First-principles data

PBEsol gives La4Zn2O (I4/mmm) a DOS within ~0.2 eV of EF of 0.641 states/eV per atom, a polycrystalline shear modulus in the Voigt-Reuss-Hill approximation of 20.59 GPa, an isotropic Young's modulus in the Voigt–Reuss–Hill (VRH) scheme of 55.42 GPa, an elastic stiffness constant C11 of 110.3 GPa, an elastic stiffness constant C12 of 24.92 GPa and an elastic stiffness constant C13 of 42.80 GPa. LDA predicts that orange HgI2 (I41/amd, tetragonal) has a harmonic average of the effective mass of holes over crystal directions of 0.570 m₀. In experiments on HgI2 (phase not stated), the hole mass is 1.025 m_e (in the basal plane, polaron mass, at 5 K or lower, cyclotron resonance). r2SCAN gives silver incorporated on the iron sublattice (site 3 of 3) in MnFe2Pt2Ni (P4/mmm, tetragonal) (site fraction 1/16) (remark: not the ground state) a DOS within ~0.4 eV of EF of 0.617 states/eV per atom, a DOS spin polarization near EF of -54.65 %, a net spin magnetic moment per cell of 91.66 μ_B and a maximum local spin moment of 3.888 μ_B. WC gives the (101) surface of KGaPo2 (I4/mcm) (11.0 Å film) a calculated energy band gap of 1.0 eV. PBEsol predicts that the (110) surface of CrIr5 (Amm2) (4.6 Å film) (remark: doubtful) has a surface energy σ of 3.2 J/m2. HSE06 gives arsenic incorporated on the phosphorus sublattice (site 2 of 2) in P2WO8 (C2/m, monoclinic) (site fraction 1/8) a calculated largest gap near EF of 3.658 eV and a calculated energy gap between occupied and unoccupied states of 3.658 eV. M06-2X predicts that ordered Al2Se2Te0.5S0.5 (Pmm2, orthorhombic) has a calculated energy band gap of 5.5 eV. r²SCAN+rVV10 gives the Au2Cu2SnBi(100) surface (I4mm, tetragonal) (8.4 Å thick film) a calculated energy band gap of 0.0 eV. HSE06 predicts that arsenic incorporated on the sulfur sublattice in Cu2ZnSiS2Te2 (C2, monoclinic) (site fraction 1/8) (remark: doubtful: it includes the strain energy of another functional's geometry) has a substitution energy E_sub of 1.6 eV. vdW-DF predicts that antimony incorporated on the tellurium sublattice (next to 3 Cd and 1 Zn) in Cd5ZnTe6 (I222, orthorhombic) (site fraction 1/12) has a substitution energy E_sub of 1.3 eV. WC gives Li10CuAgO8 (C2/m, monoclinic) a formation energy of -1.5 eV atom⁻¹. PBEsol predicts that phosphorus incorporated on the carbon sublattice (site 2 of 4) in ordered TiTa0.75Nb0.25C2 (C2/m, monoclinic) (12.5% P substitution) has a DOS within ~0.4 eV of EF of 0.352 states/eV per atom. r²SCAN-L predicts that the neutral nickel vacancy in BaCa2LaNi (P4/mmm, tetragonal) (30-atom simulation cell) has a DOS within ~0.4 eV of EF of 1.018 states/eV per atom. vdW-DF-C09 predicts that the neutral carbon vacancy (site 2 of 4) in MoSi3C4 (P1, triclinic) (32-atom simulation cell) (remark: doubtful: the cells may differ in a second way, such as a distortion that only some of them made, so their differences needn't come from the stated change) has a DOS within ~0.4 eV of EF of 0.288 states/eV per atom. r2SCAN predicts that a neutral Pt-on-Cu antisite (site 1 of 3) in Sc6PtCu5 (Cmmm) (36-atom cell) has a DOS within ~0.4 eV of EF of 0.642 states/eV per atom. r²SCAN+D3(BJ) gives Te substituting for Se in TiNbSe (P4/nmm) (1 in 8) a lattice constant a of 3.357 Å, a c of 9.957 Å, an avg. dopant–NN distance (5 neighbors) of 2.803 Å and a relative change in volume per atom of 2.281 %. LDA predicts that silicon incorporated on the gallium sublattice (next to 4 Ir) in Ir2RhGa6 (P-3m1, trigonal) (site fraction 1/24) has a DOS within ~0.4 eV of EF of 0.430 states/eV per atom. HSE06 gives the YAgS2(100) surface (P2/m, monoclinic) (13.0 Å thick film) a ⟨dNN⟩ of 2.563 Å, an extent of the slab's atomic coordinates along the surface normal of 11.44 Å and a shortest interatomic distance of 2.487 Å. HSE06 gives the BaMnWO6(11-20) surface (P312, trigonal) (7.6 Å thick film) a ⟨dNN⟩ of 1.892 Å, an extent of the slab's atomic coordinates along the surface normal of 7.264 Å and a shortest interatomic distance of 1.669 Å. PBEsol predicts that the YRuZn2(100) surface (I4/mmm, tetragonal) (8.0 Å thick film) has a surface energy σ of 1.5 J/m2. HSE06 predicts that ordered Ca2NCl0.5I0.5 (R-3m, rhombohedral) has a formation energy of -1.4 eV atom⁻¹. PBEsol gives TiGeN2O (Cc, monoclinic) a K0 of 82 GPa. PBEsol gives tantalum incorporated on the zirconium sublattice (site 4 of 4) in ZrSiC2 (P3m1, trigonal) (25% Ta substitution) a calculated energy gap between occupied and unoccupied states of 0.000 eV. HSE06 gives Tl2ZnSnS4 (C2) a volume per atom of 28 Å³/atom. r²SCAN+SOC gives the (11-20) surface of IrAg2CuAl4 (P3m1) (4.2 Å film) a DOS within ~0.2 eV of EF of 0.488 states/eV per atom. r2SCAN predicts that the TiCoGe(10-10) surface (P63mc, hexagonal) (10.3 Å thick film) has an E_vac − EF of 4.7 eV. r²SCAN+rVV10 gives bromine incorporated on the selenium sublattice (site 4 of 4) in Zr3S2Se4 (P3m1, trigonal) (site fraction 1/16) (remark: doubtful) a net spin magnetic moment per cell of 0.285 μ_B and a maximum local spin moment of 0.044 μ_B. SevenNet-0 (machine-learned potential) gives BeS (P42/mnm, tetragonal) a volume per atom of 15 Å³/atom. HSE06 gives KNa2BiBr6 (R3, rhombohedral) a calculated largest gap near EF of 4.518 eV and a calculated energy gap between occupied and unoccupied states of 4.518 eV. PBEsol predicts that Ti3Pd2PtIn3 (P-62m, hexagonal) (remark: doubtful: the cell and its end members may not have kept one structure) has an enthalpy of mixing ΔH_mix from the P-62m end members TiPdIn and TiPtIn of 29.48 meV/atom. PBEsol predicts that a neutral O vacancy (site 3 of 3) in Sr2ZrTaO6 (P-1) (30-atom cell, from the pure elements) has a ΔEf of 6.5 eV. MACE-MPA-0 (machine-learned potential) gives Mg2Au3Ag4 (C2/m, monoclinic) a formation energy of -0.3 eV atom⁻¹.